Relaxed structures from a DFT study of Hf on Zn's site in MgZn3Se4 (P-43m)

They can include metastable forms and reference structures, such as a clean host or a free molecule. Learned potentials proposed many of the starting structures, and made any amorphous part.

A periodic cell (HfMg6Se24Zn17, charge +2), relaxed in DD-RSH-CAM with forces of up to 0.26 eV/Å left:
48
Lattice="-5.7376 -5.7376 5.7376 -5.7376 5.7376 5.7376 -5.7376 0 -11.4751" pbc="T T T"
Se -7.201 -1.464 -10.007
Se -7.238 1.446 -7.171
Zn -8.535 -2.784 -5.804
Mg -5.69 -0.028 -5.683
Zn -8.691 2.954 -5.657
Se -9.995 -4.286 -4.286
Se -7.197 -1.457 -4.259
Se -10.036 1.462 -4.268
Hf -11.487 -2.851 -2.857
Zn -2.879 -0.013 -2.858
Zn -8.527 0.093 -2.922
Zn -11.482 2.886 -2.862
Zn -5.735 2.876 -2.836
Se -7.19 -4.26 -1.455
Se -12.931 1.462 -1.456
Se -10.029 4.275 -1.451
Se -9.989 -1.433 -1.433
Se -4.284 -1.443 -1.443
Se -7.202 1.481 -1.437
Mg -5.747 0.003 0.002
Mg -0.064 -0.027 -0.035
Zn -8.611 2.877 0.023
Zn -8.529 -2.939 0.101
Mg -11.502 0.059 0.063
Se -10.028 -4.265 1.486
Se -12.929 -1.457 1.467
Se -7.205 -1.432 1.474
Se -10.01 1.472 1.475
Se -4.303 1.478 1.476
Se -7.214 4.291 1.465
Zn -2.958 -0.069 2.787
Zn -5.76 -2.861 2.856
Zn -8.618 0.007 2.882
Zn -11.444 2.877 2.889
Zn -5.788 2.877 2.868
Zn -14.275 -0.065 2.965
Se -7.203 -4.265 4.272
Se -4.302 -1.46 4.289
Se -10.032 -1.433 4.288
Se -7.22 1.473 4.284
Se -4.297 4.281 4.279
Zn -8.7 -2.939 5.657
Mg -5.728 0.058 5.693
Zn -8.621 2.878 5.732
Mg -11.487 0.004 5.762
Se -7.24 -1.434 7.189
Se -10.029 1.484 7.196
Zn -8.706 0.093 8.676

A periodic cell (HfMg6Se24Zn17, charge +1, net moment 1 μB), relaxed in DD-RSH-CAM with forces of up to 0.16 eV/Å left:
48
Lattice="-5.7376 -5.7376 5.7376 -5.7376 5.7376 5.7376 -5.7376 0 -11.4751" pbc="T T T"
Se -7.3 1.406 -7.148
Zn -8.548 -2.825 -5.782
Mg -5.708 -0.009 -5.712
Zn -8.671 2.911 -5.679
Se -9.927 -4.33 -4.313
Se -7.191 -1.447 -4.272
Se -10.041 1.457 -4.263
Zn -5.726 -2.859 -2.859
Hf -11.483 -2.85 -2.867
Zn -2.878 -0.007 -2.855
Zn -8.533 0.081 -2.896
Zn -11.479 2.887 -2.863
Se -7.189 -4.271 -1.458
Se -12.924 1.46 -1.466
Se -10.016 4.284 -1.457
Se -9.915 -1.395 -1.416
Se -4.288 -1.449 -1.448
Se -7.177 1.495 -1.443
Mg -11.477 0.039 0.03
Mg -5.746 0.005 0.006
Mg -0.044 -0.014 -0.005
Zn -8.607 2.88 0.012
Zn -8.543 -2.898 0.064
Se -12.907 -1.471 1.445
Se -10.01 -4.272 1.466
Se -1.475 -1.458 1.477
Se -7.199 -1.432 1.483
Se -10.011 1.477 1.47
Se -4.305 1.468 1.479
Se -7.21 4.289 1.47
Zn -2.954 -0.06 2.845
Zn -11.456 -2.864 2.875
Zn -5.778 -2.86 2.886
Zn -14.277 -0.059 2.909
Zn -8.618 0.015 2.88
Zn -5.771 2.877 2.877
Se -7.219 -4.271 4.297
Se -4.319 -1.472 4.314
Se -10.04 -1.431 4.278
Se -7.224 1.479 4.289
Se -4.303 4.284 4.291
Zn -8.691 -2.897 5.692
Mg -5.756 0.04 5.723
Zn -8.627 2.881 5.746
Mg -11.489 0.007 5.759
Se -7.32 -1.39 7.169
Se -10.055 1.498 7.207
Zn -8.702 0.081 8.656

A periodic cell (HfMg6Se24Zn17), relaxed in DD-RSH-CAM:
48
Lattice="-5.7376 -5.7376 5.7376 -5.7376 5.7376 5.7376 -5.7376 0 -11.4751" pbc="T T T"
Se -7.118 1.484 -7.333
Mg -5.723 -0.047 -5.827
Zn -8.591 2.818 -5.782
Mg -11.38 -0.182 -5.698
Zn -9.341 -2.142 -5.083
Se -7.087 -1.478 -4.284
Se -4.256 1.348 -4.295
Se -9.985 1.432 -4.31
Se -12.896 4.164 -4.309
Se -9.958 -4.611 -4.226
Hf -11.206 -2.666 -3.131
Zn -2.837 -0.093 -2.873
Zn -8.526 -0.01 -2.947
Zn -5.703 2.77 -2.899
Zn -11.514 2.713 -2.834
Zn -14.363 0.096 -2.75
Se -4.239 -1.545 -1.461
Se -7.167 1.413 -1.452
Se -13.03 1.526 -1.366
Se -10.013 4.128 -1.427
Se -9.915 -1.429 -1.318
Mg -5.72 -0.09 -0.034
Mg -11.567 0.071 -0.001
Zn -8.588 2.777 0.039
Zn -8.514 -3.025 0.065
Se -12.869 -1.567 1.415
Se -7.176 -1.526 1.443
Se -4.279 1.391 1.409
Se -9.989 1.37 1.483
Se -7.165 4.19 1.467
Zn -5.702 -2.923 2.836
Zn -2.797 -0.042 2.751
Zn -8.554 -0.06 2.876
Zn -11.439 2.801 2.862
Zn -5.726 2.757 2.873
Zn -14.255 -0.259 2.958
Se -4.234 -1.454 4.104
Se -10.013 -1.52 4.224
Se -4.257 4.197 4.228
Se -7.157 -4.342 4.257
Se -7.135 1.339 4.315
Se -12.907 1.363 4.257
Zn -8.674 -2.991 5.632
Mg -11.452 -0.096 5.735
Zn -8.569 2.767 5.721
Mg -5.744 5.592 5.686
Se -7.398 -1.455 7.154
Se -10.019 1.392 7.164

A periodic cell (HfMg6Se24Zn17, charge -1, net moment 1 μB), relaxed in DD-RSH-CAM:
48
Lattice="-5.7376 -5.7376 5.7376 -5.7376 5.7376 5.7376 -5.7376 0 -11.4751" pbc="T T T"
Se -7.335 1.214 -7.16
Zn -8.708 -2.782 -5.686
Mg -5.769 -0.074 -5.677
Mg -11.448 0.156 -5.748
Se -4.324 1.46 -4.269
Se -9.967 1.571 -4.337
Se -10.117 -4.178 -4.173
Se -7.249 -1.457 -4.2
Zn -2.898 -0.049 -2.892
Zn -8.63 0.153 -2.936
Zn -11.46 2.852 -2.928
Zn -5.764 2.889 -2.841
Hf -11.716 -2.587 -2.592
Zn -13.724 -0.47 -2.338
Se -4.318 -1.478 -1.474
Se -7.18 -4.294 -1.407
Se -7.2 1.477 -1.433
Se -12.956 1.66 -1.384
Se -10.059 4.276 -1.437
Se -9.817 -1.369 -1.335
Zn -13.74 -2.285 -0.523
Mg -11.637 -0.065 -0.082
Mg -5.77 -0.025 -0.006
Zn -8.659 2.852 0.005
Zn -8.521 -2.92 0.102
Se -10.085 1.411 1.412
Se -4.31 1.446 1.447
Se -7.229 4.272 1.414
Se -7.179 -1.46 1.515
Se -12.977 -1.382 1.625
Zn -5.688 -2.96 2.814
Zn -2.966 -0.155 2.787
Zn -8.648 0.013 2.851
Zn -11.494 2.827 2.861
Zn -5.768 2.891 2.857
Zn -14.432 0.064 2.956
Se -7.227 -4.318 4.218
Se -7.251 1.485 4.232
Se -4.393 -1.454 4.292
Se -10.055 -1.437 4.272
Se -4.429 4.326 4.284
Zn -8.686 -2.957 5.614
Mg -5.776 -5.69 5.773
Mg -11.414 0.042 5.826
Zn -8.698 2.803 5.756
Se -7.276 -1.435 6.934
Se -7.224 4.244 7.139
Se -9.911 1.379 7.293

A periodic cell (HfMg6Se24Zn17, charge -2), relaxed in DD-RSH-CAM:
48
Lattice="-5.7376 -5.7376 5.7376 -5.7376 5.7376 5.7376 -5.7376 0 -11.4751" pbc="T T T"
Mg -5.823 0.112 -11.284
Zn -7.812 0.644 -9.375
Se -7.504 1.495 -6.922
Zn -8.515 -2.64 -5.996
Mg -5.639 0.109 -5.938
Mg -11.382 -0.108 -5.813
Zn -8.68 3.096 -5.501
Se -9.694 -4.233 -4.57
Se -7.095 -1.394 -4.37
Se -10.013 1.384 -4.293
Se -12.883 -1.466 -4.24
Hf -11.467 -3.41 -2.876
Zn -8.556 -0.032 -2.926
Zn -2.861 -0.046 -2.875
Zn -11.468 2.733 -2.88
Zn -5.779 2.868 -2.934
Zn -14.38 -0.031 -2.827
Zn -9.389 -5.097 -2.116
Se -10.052 -1.463 -1.51
Se -4.253 -1.545 -1.479
Se -12.921 1.387 -1.463
Se -7.129 1.359 -1.475
Se -7.148 -4.247 -1.433
Se -10.014 4.032 -1.4
Zn -8.622 -2.876 -0.011
Mg -5.676 -0.074 0.006
Zn -8.575 2.698 0.011
Mg -11.554 -0.102 0.062
Se -4.312 1.497 1.413
Se -9.994 -4.3 1.484
Se -7.18 -1.494 1.453
Se -10.027 1.362 1.476
Se -7.21 4.192 1.462
Se -13.001 -1.336 1.674
Zn -11.497 2.854 2.793
Zn -5.681 -2.87 2.916
Zn -8.597 -0.066 2.86
Zn -5.701 2.856 2.928
Se -4.199 -1.336 4.047
Se -7.201 -4.3 4.239
Se -7.168 1.361 4.247
Se -10.02 -1.492 4.266
Se -4.366 4.346 4.356
Zn -8.576 -2.871 5.727
Mg -11.522 -0.074 5.717
Zn -8.622 2.698 5.708
Se -7.189 4.034 7.124
Se -10.069 1.361 7.195

A periodic cell (HfMg6Se24Zn17, charge -3, net moment 1 μB), relaxed in DD-RSH-CAM:
48
Lattice="-5.7376 -5.7376 5.7376 -5.7376 5.7376 5.7376 -5.7376 0 -11.4751" pbc="T T T"
Se -7.454 1.112 -7.234
Zn -8.603 -2.765 -5.823
Mg -5.654 0.109 -5.806
Mg -11.39 0.092 -5.742
Se -10.096 -4.155 -4.417
Se -9.91 1.621 -4.442
Se -7.169 -1.412 -4.326
Se -4.385 1.423 -4.035
Zn -8.526 0.226 -3.058
Zn -11.424 2.789 -2.955
Zn -5.786 -2.853 -2.866
Zn -2.883 -0.056 -2.799
Hf -11.481 -2.869 -2.394
Zn -9.275 -5.096 -2.311
Zn -13.628 -0.7 -2.272
Se -7.134 -4.19 -1.354
Se -4.308 -1.491 -1.407
Se -9.833 -1.068 -1.447
Se -12.908 1.534 -1.449
Se -7.159 1.518 -1.442
Se -10.059 4.193 -1.437
Zn -9.403 -3.344 -0.453
Zn -13.377 -2.339 -0.333
Mg -5.872 -0.087 0.018
Zn -8.635 2.838 0.012
Mg -11.574 -0.023 0.083
Se -7.349 -1.552 1.396
Se -4.356 1.448 1.379
Se -7.227 4.294 1.445
Se -10.025 1.469 1.508
Se -13.025 -1.211 1.786
Zn -5.808 -2.905 2.702
Zn -3.031 -0.184 2.666
Zn -8.552 -0.036 2.844
Zn -11.514 -2.689 2.935
Zn -5.743 2.893 2.865
Se -4.402 -1.492 4.198
Se -7.209 -4.299 4.253
Se -7.205 1.458 4.264
Se -4.324 4.211 4.292
Se -9.986 -1.387 4.36
Zn -8.613 -2.902 5.699
Mg -11.438 0.098 5.828
Zn -8.7 2.75 5.777
Se -7.065 -1.545 7.061
Se -7.191 4.22 7.104
Se -9.932 1.38 7.337
Mg -11.458 -0.022 11.406

A periodic cell (HfMg6Se24Zn17, charge -4), relaxed in DD-RSH-CAM:
48
Lattice="-5.7376 -5.7376 5.7376 -5.7376 5.7376 5.7376 -5.7376 0 -11.4751" pbc="T T T"
Se -7.519 1.097 -7.355
Zn -8.608 -2.793 -5.869
Mg -5.729 0.128 -5.866
Mg -11.388 0.078 -5.725
Se -9.904 1.671 -4.504
Se -10.049 -4.182 -4.427
Se -7.177 -1.422 -4.375
Se -4.433 1.308 -3.93
Zn -8.527 0.253 -3.139
Zn -11.423 2.763 -2.96
Zn -5.817 -2.868 -2.872
Zn -2.829 -0.102 -2.771
Hf -11.497 -2.916 -2.431
Zn -9.298 -4.93 -2.182
Zn -13.563 -0.96 -2.011
Se -9.841 -1.026 -1.555
Se -12.937 1.489 -1.493
Se -7.196 1.532 -1.461
Se -10.066 4.236 -1.484
Se -4.312 -1.51 -1.412
Se -7.16 -4.096 -1.304
Zn -9.891 -3.25 -0.294
Zn -12.644 -2.476 -0.086
Mg -5.925 -0.113 -0.028
Zn -8.659 2.891 -0.032
Mg -11.491 0.087 0.06
Se -4.394 1.414 1.326
Se -7.394 -1.553 1.389
Se -7.224 4.293 1.402
Se -9.982 1.52 1.516
Se -12.899 -1.108 1.861
Zn -3.062 -0.235 2.595
Zn -5.839 -2.912 2.683
Zn -5.743 2.874 2.825
Zn -8.547 -0.031 2.852
Zn -11.472 -2.679 2.997
Se -4.425 -1.502 4.176
Se -4.403 4.274 4.192
Se -7.211 -4.297 4.273
Se -7.193 1.451 4.256
Se -9.95 -1.374 4.401
Zn -8.588 -2.899 5.739
Mg -11.46 0.135 5.786
Zn -8.717 2.724 5.759
Se -7.095 -1.515 7.091
Se -7.193 4.182 7.069
Se -9.96 1.388 7.32
Mg -11.444 -0.029 11.417

A periodic cell (HfMg6Se24Zn17, net moment 2 μB), relaxed in DD-RSH-CAM:
48
Lattice="-5.7376 -5.7376 5.7376 -5.7376 5.7376 5.7376 -5.7376 0 -11.4751" pbc="T T T"
Se -7.207 -1.453 -10.001
Se -10.04 -1.489 -7.154
Se -7.308 1.392 -7.137
Zn -8.541 -2.873 -5.767
Mg -5.733 -0.007 -5.74
Zn -8.676 2.861 -5.71
Se -9.905 -4.349 -4.34
Se -7.175 -1.465 -4.274
Se -10.04 1.436 -4.251
Hf -11.474 -2.855 -2.871
Zn -8.544 0.036 -2.873
Zn -2.869 -0.013 -2.869
Zn -11.476 2.876 -2.869
Se -7.177 -4.288 -1.46
Se -4.28 -1.455 -1.452
Se -12.913 1.438 -1.486
Se -7.166 1.496 -1.462
Se -10.01 4.285 -1.473
Se -9.889 -1.398 -1.387
Zn -8.539 -2.883 0.041
Mg -11.455 0.011 0.006
Mg -5.749 -0.003 -0.004
Mg -0.011 -0.007 0.004
Zn -8.607 2.879 -0.009
Se -9.995 -4.291 1.445
Se -12.915 -1.491 1.419
Se -7.178 -1.446 1.495
Se -4.299 1.449 1.46
Se -10.008 1.478 1.459
Se -7.197 4.281 1.452
Zn -11.455 -2.873 2.831
Zn -5.759 -2.872 2.906
Zn -14.279 -0.046 2.864
Zn -8.607 0.016 2.868
Zn -2.936 -0.045 2.876
Zn -11.463 2.869 2.877
Zn -5.749 2.869 2.859
Se -10.038 -1.445 4.242
Se -7.22 -4.289 4.293
Se -7.207 1.479 4.276
Se -4.305 4.274 4.276
Zn -8.677 -2.882 5.696
Mg -11.466 -0.003 5.743
Mg -5.765 0.011 5.735
Zn -8.607 2.879 5.745
Se -7.329 -1.398 7.127
Se -10.048 1.497 7.199
Zn -8.672 0.037 8.612
